First-principles data

stack of α-In2Se3-type Ga2Se3 (fourfold side up), α-In2Se3-type Ga2Se3 (fourfold side up) and α-In2Se3-type Ga2Se3 (fourfold side down) (bottom to top) in AcBbA BaCcB CaAbC stacking, stacking sequence read from the bottom up, capital letters denote anions; optB86b-vdW (remark: not checked against measurements; rough, as the gap is nearly or fully closed); valence band maximum relative to the vacuum above: -5.438 eV; conduction band minimum relative to the vacuum above: -5.447 eV
bilayer of H-WSTe (Te-W-S from the bottom) on WSe2 in AbA BcB stacking, atomic planes listed from the bottom, A/B/C for anions, layers strained to share one in-plane unit cell; rev-vdW-DF2 with spin-orbit coupling (remark: not checked against measurements); valence band maximum relative to the vacuum above (at 0.06 of the way from Γ to K): -5.948 eV; share of the valence band maximum on layer 1 from the bottom: 3 %; share of the valence band maximum on layer 2 from the bottom: 97 %; conduction band minimum relative to the vacuum above (at 0.56 of the way from Γ to K): -5.205 eV; share of the conduction band minimum on layer 1 from the bottom: 84 %; share of the conduction band minimum on layer 2 from the bottom: 16 %
antiparallel bilayer of WS2 in AbA CbC stacking, stacking sequence read from the bottom up, capital letters denote anions; HSE06 on r2SCAN+rVV10 geometries (remark: not checked against measurements); valence band maximum relative to the vacuum above (at Γ): -5.775 eV; share of the valence band maximum on layer 1 from the bottom: 50 %; share of the valence band maximum on layer 2 from the bottom: 50 %; conduction band minimum relative to the vacuum above (at K): -3.807 eV; share of the conduction band minimum on layer 1 from the bottom: 50 %; share of the conduction band minimum on layer 2 from the bottom: 50 %
7-layer stack of BN in Ab Bc Ca Ab Bc Ca Ab stacking, stacking sequence read from the bottom up, capital letters denote anions; rev-vdW-DF2 with spin-orbit coupling (remark: not checked against measurements); valence band maximum relative to the vacuum above (at K): -5.196 eV; share of the valence band maximum on layer 1 from the bottom: 100 %; share of the valence band maximum on layer 2 from the bottom: 0.00 %; share of the valence band maximum on layer 3 from the bottom: 0.00 %; share of the valence band maximum on layer 4 from the bottom: 0.00 %; share of the valence band maximum on layer 5 from the bottom: 0.00 %